According to r2SCAN meta-GGA, Y2H4S (R-3m) has a me* (DOS) of 1.8 m₀, a Nc at room temperature of 6.3e+19 cm^-3, an energy offset of the second conduction band from the first of 0.00 eV, a mh of 0.16 m₀, a density-of-states mass md* for holes of 0.25 m₀ and a valence-band effective DOS at room temperature of 3.1e+18 cm^-3.
At the r²SCAN + SOC level, Bi2MgInO6 (R3) shows a spin-only saturation magnetization μ₀M_s of 0.09 T.
According to HSE06 hybrid DFT, Ta2NbSe4S2 (P3m1) has a magnitude of the largest Nb magnetic moment within atomic spheres of 0.52 μ_B and a magnitude of the largest Ta magnetic moment within atomic spheres of 0.46 μ_B.
At the r²SCAN+U level, K4U3MoO12 (I4/mmm, no. 139) shows an abs(CQ) for Mo of 1.72 MHz and a position of the highest-frequency peak in the molybdenum NQR spectrum of 0.516 MHz.
At the r²SCAN + SOC level, Fr3Sb (Fm-3m, no. 225) shows a valence-band spin splitting of 0.00 meV, a linear-in-k valence-band spin-splitting parameter of 0.00 eV Å, a SOC-induced conduction-band spin splitting of 0.00 meV and a spin-splitting parameter α of the conduction band of 0.00 eV Å.
At the r2SCAN meta-GGA level, Tl3BiNp2O9 (P-3m1, no. 164) shows a theoretical minimum direct band gap of 1.76 eV and a theoretical energy gap including spin-orbit interaction of 1.17 eV.
At the r2SCAN meta-GGA level, Rh4Pd (Immm, no. 71) shows an optical dielectric constant (real part, 633 nm) of -36 and an imaginary relative permittivity (2nk) at 633 nm of 28.
According to r2SCAN meta-GGA, Sc3Pt2Si3 (Cmcm, no. 63) has a free-carrier plasma energy without interband screening of 2.77 eV, a smallest principal Drude plasma energy ħω_p of 2.12 eV, an energy of the lowest plasmon mode of 16.84 eV, a solar energy absorption of an opaque layer of 49 %, a daylight transmission at 10 nm thickness of 28 % and an energy width ΔE of the hyperbolic window of 0.00 eV.
According to HSE06 hybrid DFT, PtVTe4 (P2/m, no. 10) has a theoretical band gap of 0.0 eV.
At the r2SCAN meta-GGA level, Ca2LaS3 (P-3m1) shows an elastic tensor component C11 of 120 GPa, an elastic tensor component C12 of 34.8 GPa, an elastic tensor component C13 of 46.7 GPa, an elastic tensor component C33 of 112 GPa, an elastic tensor component C44 of 55.1 GPa and an elastic tensor component C14 of 16.1 GPa.
At the r2SCAN meta-GGA level, AuSn5As4 (I4/mmm, no. 139) shows an orbital-resolved DOS at EF for Au 5d (eV⁻¹ per Au atom) of 0.071, an orbital-resolved DOS at EF for Sn 5s (eV⁻¹ per Sn atom) of 0.13, an orbital-resolved DOS at EF for Sn 5p (eV⁻¹ per Sn atom) of 0.31, an orbital-resolved DOS at EF for As 4s (eV⁻¹ per As atom) of 0.036 and an orbital-resolved DOS at EF for As 4p (eV⁻¹ per As atom) of 0.36.
At the r2SCAN meta-GGA level, Cr2Pd9Au (P4/mmm, no. 123) shows a bulk modulus K of 171 GPa.
According to r²SCAN+rVV10, VAsTe4 (C2/m, no. 12) has an elastic tensor component C46 of -2.0 GPa.
At the r²SCAN+rVV10 level, Cs6SI2Br2 (C2/m, no. 12) shows a n(Br 4p) per atom summed over filled states of 5.8 and an occupied Br 4p band centre relative to the VBM of -2.63 eV.
At the r2SCAN meta-GGA level, Sr2Pt4Si2As (I-4m2) shows a CIELAB lightness L* of 75, a CIE 1976 a* coordinate of 2, a CIELAB b* (+ yellow, − blue) of 12 and a C*ab of 12.
At the r²SCAN+rVV10 level, C2H9Ag2N2S3Sb (Pc, no. 7) shows a zz component of the Sb electric-field-gradient tensor in its principal axis system of -25.5 ×10²¹ V/m², an EFG asymmetry parameter η at the Sb site of 0.15, an abs(CQ) for Sb of 334 MHz and a position of the highest-frequency peak in the antimony NQR spectrum of 99.8 MHz.